Calculated properties

Within r2SCAN ΔSCF on r2SCAN+rVV10 geometries, a C atom (in C7H12HfNO; bonded to H, 2 C and Hf; one of 5 alike) of the adsorbed product of the step O-Hf(C5H5)(NMe2)2* + H2O → O-Hf(C5H5)(NMe2)(OH)* + HNMe2 (earlier: HfCp(NMe2)3 binds at O-H and loses NMe2 as HNMe2) on (101) surface of α-cristobalite SiO$_{2}$ with a single-silanol density of 4.9 nm⁻² (adsorbed at a surface density of 0.61 × 10¹⁴ per cm²) (remark: its lab check passed, but had no case like this; the product may have lower forms) is found to have a BE(C 1s) relative to E$_{vac}$ of the surface prior to adsorption (single-line experimental calibration) of 290.28 eV. A C atom (bonded to 3 H and Al, and to Hf of the surface) of intact adsorbed AlMe2(OiPr) on hydroxylated monoclinic HfO$_{2}$ ($\bar{1}$11) facet with 2.3 terminal OH and 2.3 μ-OH groups per nm² (adsorbed at a surface density of 0.76 × 10¹⁴ per cm²) was studied in r2SCAN ΔSCF on r2SCAN+rVV10 geometries (remark: its lab check passed, but had no case like this), where its BE(C 1s) relative to E$_{vac}$ of the surface prior to adsorption (single-line experimental calibration) equals 288.12 eV. Within r2SCAN ΔSCF on r2SCAN+rVV10 geometries, a C atom (bonded to 2 H, and to 3 Ru of the surface) of intact adsorbed CH2 on bare Ru(0001) surface (adsorbed at a surface density of 0.99 × 10¹⁴ per cm²) is found to have an E$_{B}$(C 1s) (E$_{F}$ = 0, calibrated to one experimental line) of 283.50 eV. A C atom (in C2H4O2; bonded to 2 O and C, and to Si of the surface) of reacted acetic acid (inserted into a surface Si-Si bond) on hydrogen-passivated Si(100)-2×1 surface with a single H on every dimer atom (adsorbed at a surface density of 0.85 × 10¹⁴ per cm²) was studied in r2SCAN ΔSCF on r2SCAN+rVV10 geometries (remark: other products may be lower), where its BE(C 1s) relative to E$_{vac}$ of the surface prior to adsorption (single-line experimental calibration) equals 291.98 eV.